DFT-r2SCAN run on amorphous InGaZnO4 with a low mass density of 4.75 g cm⁻³, O atom (bonded to 1 Ga and 2 Zn at 1.82 to 1.95 Å), melt-quench model no. 7, without defects (remark: such values missed their lab check; a learned potential made the glass) finished: quadrupole coupling C_Q of ¹⁷O = 4.72 MHz, field-gradient asymmetry η = 0.44